Computed values

- low-density amorphous InGaZnO4 (5.53 g/cm³), O atom (bonded to 1 In, 2 Ga and 1 Zn at 1.86 to 2.29 Å), pristine, quenched model 4: DFT-r2SCAN (remark: such values missed their lab check; a learned potential made the glass) C_Q (e²qQ/h) of ¹⁷O -1.70 MHz, EFG asymmetry parameter η 0.53